Calculated properties

| Formula | Symmetry | Theory | Result | expt. |
|---|---|---|---|---|
| Ga2(SO4)F4 | I222 | r2SCAN0 | atomic volume 10.7 Å^3/atom | - |
| CuTaS3 | Cmcm | rev-vdW-DF2 | density 6.55 g/cc; ΔE vs. competing phases 127 meV/atom; density of states at the Fermi level 0.12 per eV per atom | - |
| EuCuSeF | P4/nmm | r2SCAN+U, with Eu²⁺ and U = 5 eV | lowest-lying empty 4f level position calculated with r2SCAN + Hubbard U 9.9 eV; uppermost filled 4f level position calculated with r2SCAN + Hubbard U -0.8 eV | - |
| CsRbPa2S6 | P21/m | r2SCAN+rVV10 | magnetic moment 0.00 μ_B/atom | - |
| antifluorite Be2C | - | r2SCAN, of the electrons alone, at long wavelengths | index of refraction 2.562; optical birefringence 0.000 | refractive index 2.635 |
| Mn2O3F | Cmcm | r2SCAN+rVV10 | enthalpy of formation -2.25 eV atom⁻¹ | - |
| LuCoC2 | Amm2 | r²SCAN | density 9.50 g/cc; ΔE vs. competing phases -51 meV/atom; atomisation energy per atom 6.44 eV atom⁻¹; density of states at the Fermi level 0.38 per eV per atom | - |
| NaOH | Pbcm | r2SCAN+rVV10 | K0 46 GPa | - |
| CrZn | Pm-3m | GGA-PBE | atomic volume 14.3 Å^3/atom | - |
| BaLu2ZnO5 | P4/mbm | HSE | calculated direct band gap 4.08 eV | - |
| PdICl | Pca21 | r2SCAN+rVV10 | magnetic moment 0.00 μ_B/atom | - |
| ThMnNi4 | Cmmm | r²SCAN | enthalpy of formation -0.37 eV atom⁻¹ | - |